Simulation summary

Compound & Case & Theory & Remark & ⁷³Ge hyperfine principal value A$_1$ (ordered by increasing magnitude) [MHz] & Germanium-73 hyperfine tensor eigenvalue with the middle absolute value [MHz] & ⁷³Ge principal hyperfine coupling constant (largest in magnitude) [MHz] \\
\hline
argutite (GeO$_2$) & substitutional Cd impurity at the Ge site, charge -1, spin 1/2, about D2h symmetry, nucleus: Ge with 6 O at 1.83 to 1.93 Å, 2.92 Å from the atom with the most spin, mean of 2 alike & HSE06 & the isotropic part lacks core polarization & 10.8 & 11.1 & 11.2 \\